First-principles data

Crystal	Space group	System	Theory	Remark	Result
rhombohedral AgTaWO6	R3	-	HSE06 hybrid DFT	-	computed smallest direct band-gap energy Eg,dir 3.12 eV; computed band gap in the presence of spin-orbit coupling 2.91 eV
orthorhombic Ca3Bi2O	Cmcm	-	r²SCAN+rVV10	-	transparency bandwidth above the lowest plasmon energy 0.01 eV; hyperbolic bandwidth 2.22 eV; C*ab 20; L* 70; CIE a* -6; yellowness (b*) 19
WC-type VN	P-6m2	(21-31) surface	r2SCAN meta-GGA	-	surface energy σ 3.5 J m-2
Al2SbP	I-42d	temperature: 300, mass of: Sb, mass: 31.0	Boltzmann equation in r²SCAN, with Sb's mass set to 31	-	coherence fraction κC/(κP + κC) at 300 K from r2SCAN BTE calculations with one element's mass modified 1.06 %; relative weight of four-phonon processes in the scattering of heat-conducting phonons at 300 K after changing the mass of one atomic species (r2SCAN Boltzmann transport) 8.7 %; phonon mean free path at 50% cumulative lattice thermal conductivity at 300 K (BTE, r2SCAN, one element's mass changed) 294.1 nm; κph,a (300 K, r2SCAN BTE, modified mass for one atomic species) 60.71 W m⁻¹ K⁻¹; b-direction κph at 300 K from the Peierls–Boltzmann equation at the r²SCAN level, with one element assigned a different atomic mass 60.71 W m⁻¹ K⁻¹; r²SCAN Boltzmann transport lattice thermal conductivity κ_lat along c at 300 K with an artificial mass for one element 57.54 W m⁻¹ K⁻¹
tetragonal BeSnP2	I-42d	-	derived from AMSET without the carriers' screening of phonons (r²SCAN's bands fitted to HSE06's, with spin-orbit coupling), and from the phonons' Boltzmann equation (r²SCAN+rVV10)	-	figure of merit zT at 900 K and optimal hole doping, with κl scaled from its 300 K value 0.374
monoclinic CaLaFeTaO6	Pc	-	r²SCAN+U	without LO-TO splitting	highest-frequency Γ mode without LO–TO splitting 765 cm-1
tetragonal Cd2Ge7O16	P-4b2	gap: HSE06, wavelength: 589, thickness: 500	r²SCAN with independent particles and HSE06's gap, where absorption reaches 1 per μm	by direct transitions alone, 0.12 eV above the indirect gap	optical absorption edge taken at α = 1 μm⁻¹ 4.43 eV
monoclinic IrGeAs	P21/c	-	r²SCAN with spin-orbit coupling	-	r2SCAN+SOC band gap 0.03 eV